First-principles data

We ran DFT-r2SCAN on a (010) slab of orthorhombic Mn2FeGe3 [Cmmm] and found that its work function is 4.56 eV. When a (10-11) slab of trigonal Ni3Be2Si [P-3m1] (spin polarisation off) is calculated with r²SCAN+rVV10, the work function is 4.71 eV. When a (10-1) slab of monoclinic Mn3Pd7 [C2/m] is calculated with DFT-r2SCAN, the work function is 4.42 eV. We ran DFT-r2SCAN on a (111) slab of cubic Y6In2N [Fm-3m] and found that its work function is 3.58 eV. When the (001) surface of K3In4Bi4 [I4/mmm] is calculated with r²SCAN+rVV10, the work function is 2.00 eV. When the (201) surface of Zr2Co2In [P4/mbm] is calculated with DFT-r2SCAN, the work function is 4.00 eV. We ran DFT-r2SCAN on a (110) slab of cubic NdCu4Ag [F-43m] and found that its work function is 3.71 eV. When a (10-10) slab of hexagonal Sc2BiSe [P6_3/mmc] is calculated with DFT-r2SCAN, the work function is 3.91 eV. We ran DFT-r2SCAN on a (20-1) slab of monoclinic Pd5Te2 [C2/m] and found that its work function is 4.75 eV. When a (211) slab of Heusler Co2VAl is calculated with DFT-r2SCAN, the work function is 4.12 eV. When a (210) slab of cubic BaRhP [P2_13] is calculated with DFT-r2SCAN, the work function is 3.05 eV. We ran DFT-r2SCAN on a (231) slab of tetragonal Nb5Cu4Si4 [I4/m] and found that its work function is 4.53 eV.